Computed values

K₂ScTe₃O₁₂ [R3̄m] by r²SCAN => worst-axis ρ0λ 115 ×10⁻¹⁶ Ω m², degree of spin polarization of the current -100 %
Ca2MgRh2In3 [Cm] by r²SCAN => rhodium 4d occupation number per atom 8.7, rhodium 4d band centre (filled states only, Fermi level at zero) -2.00 eV, indium 5s occupation number per atom 1.3, indium 5s band centre (filled states only, Fermi level at zero) -5.71 eV, indium 5p occupation number per atom 2.5, indium 5p band centre (filled states only, Fermi level at zero) -2.49 eV
BiSnTe₂ [Cmcm] by r2SCAN+rVV10 => width of the hyperbolic region 0.00 eV, average interband ε₂ between 800 and 2500 nm 47
SrLa₃Rh [P6₃/mmc] by r²SCAN => net magnetization 0.061 T, DOS spin polarization at EF 21 %